First-principles data

When TiRhPtAl in I-4m2 is calculated with r²SCAN, the ΔE_f is -1.08 eV per atom.
When ordered Ga0.625Al0.375Sb0.25As0.75 in Amm2 is calculated with TM (remark: doubtful: it includes the strain energy of another functional's geometry), the ΔE_f is -0.25 eV per atom.
When Co3Ag2Sn in C2/m is calculated with PET-OMat-S (machine-learned potential), the ΔE_f is 0.27 eV per atom.
We ran LDA on Hf2AlN in Immm and found that its ΔE_f is -1.02 eV per atom.
We ran GGA-PBEsol on ordered Ba0.5Sr0.5GeO3 in Fm-3m and found that its ΔE_f is -2.26 eV per atom.
We ran SevenNet-0 (machine-learned potential) on InAl4BP6 in P3m1 and found that its ΔE_f is -0.37 eV per atom.
When TiSi2C3 in P3m1 is calculated with vdW-DF-cx (remark: doubtful: it includes the strain energy of another functional's geometry), the ΔE_f is -0.20 eV per atom.
We ran HSE on Nb5Al3 in Cmmm and found that its ΔE_f is -0.32 eV per atom.
We ran r²SCAN on HfRu2P2 in I4/mmm and found that its ΔE_f is -0.85 eV per atom.
When ordered RbSbS0.5Te1.5 in P1 is calculated with LDA (remark: doubtful: it includes the strain energy of another functional's geometry), the ΔE_f is -0.50 eV per atom.
When Zn5InTe in P4/mmm is calculated with r²SCAN, the ΔE_f is 0.11 eV per atom.
When Hf4ZnSnO2 in P-6m2 is calculated with r²SCAN (remark: doubtful: it relaxed to a cell whose proportions differ from the given one's by over 8%), the ΔE_f is -1.25 eV per atom.
When Mg2Y3Lu in P4/mmm is calculated with GGA-PBEsol, the ΔE_f is -0.04 eV per atom.
When CaAuZn3 in I4mm is calculated with GGA-PBEsol, the ΔE_f is -0.36 eV per atom.
We ran HSE on AgAlSeS in I2_12_12_1 and found that its ΔE_f is -0.83 eV per atom.
We ran GGA-PBEsol on Ca3Hf2O7 in I4/mmm and found that its ΔE_f is -3.21 eV per atom.